Calculated properties

With HSE12s, we obtain for a neutral H interstitial in LaYPd2 (P4/mmm) (32-atom cell) a N(E) within ~0.4 eV of EF of 0.639 states/eV per atom. With HSEsol, we obtain for a (100)-oriented surface of tetragonal Rb2MgCl2Br2 (I4/mmm) (10.0 Å film) an EA of 1.64 eV. With HSE06, we obtain for a Li-on-Ge substitution (6-fold site) in monoclinic Sn2Ge3STe4 (Cm) (1 in 9) a substitutional energy of -1.60 eV. With N12, we obtain for Al substituting for Co in CsCl-type CoSi (Pm-3m) (1 in 16) a N(E) within ~0.4 eV of EF of 0.831 states/eV per atom, a cell spin magnetic moment of 0.001 Bohr magnetons and a maximum spin magnetic moment on a single atom of 0.000 Bohr magnetons. Calculations on orthorhombic BaSr2FeO5 (barium strontium iron oxide) (Immm) with LDA yield a net spin moment of 0.31 Bohr magnetons per atom. Calculations on a Ta-on-Ga substitution (site 2 of 2) in monoclinic Ga2S3 (1 in 12) with WC yield a cell spin magnetic moment of 2 Bohr magnetons and a maximum spin magnetic moment on a single atom of 0.993 Bohr magnetons. With PBEsol, we obtain for a Mg-on-Ag substitution (next to 10 Ag and 2 Al) in monoclinic intermetallic Ag2Al (P2/m) (1 in 16) a substitutional energy of -0.38 eV. Calculations on a Si-on-P substitution in hexagonal CaAuP (calcium gold phosphide) (P6_3/mmc) (1 in 8) with PBEsol yield a substitutional energy of 0.58 eV. With HSE06, we obtain for triclinic Co7Al11Ge (cobalt aluminum germanide) (P1) (middle pair) (remark: doubtful: it includes the strain energy of another functional's geometry) a pair interaction energy E_int (negative values indicate attraction) of 0.332 eV. Calculations on a neutral Al-site vacancy (site 1 of 3) in monoclinic intermetallic Ti4TaAl5 (P2/m) (30-atom cell, from the pure elements) with r2SCAN+SOC (remark: doubtful: it includes the strain energy of another functional's geometry) yield a defect formation energy of 3.09 eV. With HSE06, we obtain for PbTiO3 (C2/m) a calculated VBM–CBM gap of 3.66 eV. With r2SCAN, we obtain for neutral Ti on the Ir site in hexagonal intermetallic Ti3Ir2Ga3 (P-62m) (24-atom cell) a N(E) within ~0.4 eV of EF of 0.641 states/eV per atom.